Calculations on ZrCuSiAs-type LaZnAsO (P4/nmm) with r2SCAN+rVV10 yield a formation energy of -2.14 eV per atom.

Calculations on Zn₂VS₄ (I4̄) with SCAN (remark: doubtful: it includes the strain energy of another functional's geometry) yield a formation energy of -0.87 eV per atom.

With LDA, we obtain for Ta2AsP (Imm2) (1 + 1 superlattice) (remark: doubtful: it includes the strain energy of another functional's geometry) a formation energy of -0.79 eV per atom.

With HSE06, we obtain for ScTaN₂ (R3m) a formation energy of -1.70 eV per atom.

Calculations on Ni₃Pd₃Cd₂ (P3̄m1) ((2+2) SL) with HSE06 yield a formation energy of -0.21 eV per atom.

With HSE06, we obtain for YLuNb2O8 (P-1) (2 + 2 superlattice) a formation energy of -3.35 eV per atom.

Calculations on Ti₆AlSn (P6̄m2) ((1+1) SL) with PBEsol yield a formation energy of -0.31 eV per atom.

Calculations on Ba4PbP (P4/mmm) with PET-OMat-S (machine-learned potential) yield a formation energy of -0.62 eV per atom.

Calculations on HfTaSi (Ima2) with LDA (remark: doubtful: it includes the strain energy of another functional's geometry) yield a formation energy of -0.67 eV per atom.

With LDA, we obtain for Hf₂Zn (I4/mmm) a formation energy of -0.17 eV per atom.

With PBEsol, we obtain for L12 TiZn3 (Pm-3m) a formation energy of -0.21 eV per atom.

With PET-OMat-S (machine-learned potential), we obtain for LaNiCuSi₂ (P4/nmm) a formation energy of -0.69 eV per atom.

With rev-vdW-DF2, we obtain for Ag₃Al (Pmmn) (remark: doubtful: it includes the strain energy of another functional's geometry) a formation energy of -0.08 eV per atom.

Calculations on VCrW₆ (Pmmn) ((2+2) SL) with SevenNet-0 (machine-learned potential) yield a formation energy of -0.10 eV per atom.

With BEEF-vdW, we obtain for FeCoGaGe (P4/nmm) ((1+1) SL) (remark: doubtful: it includes the strain energy of another functional's geometry) a formation energy of -0.07 eV per atom.

With PBEsol, we obtain for Nd₂MnReGe₂ (P4̄m2) ((1+1) SL) a formation energy of -0.38 eV per atom.

Calculations on TiRh₂ (C2/m) with r2SCAN+SOC (remark: doubtful: it includes the strain energy of another functional's geometry) yield a formation energy of -0.73 eV per atom.

With r2SCAN+rVV10, we obtain for Sr₂CuO₃ (Immm) (remark: doubtful: it includes the strain energy of another functional's geometry) a formation energy of -2.37 eV per atom.

With PET-OMat-S (machine-learned potential), we obtain for CrCo2In (Fm-3m) a formation energy of 0.20 eV per atom.

Calculations on YCu₃AsP (P3̄m1) ((2+2) SL) with SCAN+rVV10 yield a formation energy of -0.61 eV per atom.

Calculations on FeIr₂Co (P4/mmm) with r2SCAN+rVV10 (remark: doubtful) yield a formation energy of 0.02 eV per atom.

Calculations on BaPb₂ (P3̄m1) with PET-OMAD-S (machine-learned potential) yield a formation energy of -0.47 eV per atom.

With MACE-MPA-0 (machine-learned potential), we obtain for ScTiCuAl₃ (P6̄m2) ((2+2) SL) a formation energy of -0.36 eV per atom.

With LDA, we obtain for YGaGe₂ (P4/mmm) (remark: doubtful: it includes the strain energy of another functional's geometry) a formation energy of -0.53 eV per atom.

Calculations on NiPtAl₄ (P4/mmm) ((1+1) SL) with SCAN+rVV10 yield a formation energy of -0.82 eV per atom.

With r²SCAN, we obtain for Ag₄PtAu (P3̄m1) ((3+3) SL) a formation energy of -0.04 eV per atom.

With PBEsol, we obtain for In₂Ga₂AsPSb₂ (P2) ((2+2) SL) a formation energy of -0.13 eV per atom.

With SOGGA, we obtain for LaZrMn4 (F-43m) (1 + 1 superlattice) (remark: doubtful: it includes the strain energy of another functional's geometry) a formation energy of 0.14 eV per atom.

With PBEsol, we obtain for Y₂PtAl (Amm2) a formation energy of -0.82 eV per atom.

Calculations on Ga₂VPO₈ (P4̄) ((2+2) SL) with HSE06 yield a formation energy of -2.28 eV per atom.

Calculations on LaNbVSi₂C (P4/mmm) ((1+1) SL) with MACE-MPA-0 (machine-learned potential) yield a formation energy of -0.64 eV per atom.

Calculations on LaPd₂SbAs (P4/nmm) with r²SCAN yield a formation energy of -1.02 eV per atom.